First-principles data

DFT-PBE predicts that the (11-20) surface of trigonal Cd₂PCl (P3m1, no. 156) (6.5 Å thick layer) has an electron affinity χ of 4.12 eV.